crystal; system; method; remark; result
thermal atomic layer deposition of NiSi2 from Ni(CO)4 followed by SiH2Cl2 on the Si-terminated NiSi2(111) surface; doses: 10 Pa for 2 s then 100 Pa for 10 s, with 5 s purges; a mean-field microkinetic model on r2SCAN+rVV10//rev-vdW-DF2 (worse than guessing on published processes); "this model missed its lab check; growth from the precursor alone may be false; the model has no sink for the precursor's carbon, so any that stays limits growth; saturation is unsure, as dense layers rebuild the surface; unlimited, CVD-like growth from an endless supply of gas, off the film's composition, with solid C favoured"; "net Ni gain per ALD cycle at a substrate temperature of 300 °C 0.99 atoms/nm²; net Si gain per ALD cycle at a substrate temperature of 300 °C 0.00 atoms/nm²"
Cu adatom on Cu(111); -; RPBE; the same calculation in r2SCAN+rVV10 missed its lab check on barriers; hopping diffusion barrier E_hop along the lowest-barrier direction 0.052 eV